Computed values

the Σ9 (111)/(-1-15)[1-10] asymmetric tilt grain boundary in bcc Ta
functional: GGA-PBEsol
remark: not checked against measurements; may depend on the cell's size
work of separation, W_sep: 4.50 J/m²

Σ11 (554)/(-1-18) ATGB (tilt axis [1-10]) in fcc-Al
functional: GGA-PBEsol
remark: not checked against measurements
work of separation, W_sep: 1.77 J/m²

Σ7 (0001) twist grain boundary in hcp Ru
functional: GGA-PBEsol
remark: not checked against measurements
work of separation, W_sep: 4.85 J/m²

the Σ3 (22-1)/(001)[1-10] asymmetric tilt grain boundary in fcc Rh
functional: r²SCAN
remark: not checked against measurements
work of separation, W_sep: 3.99 J/m²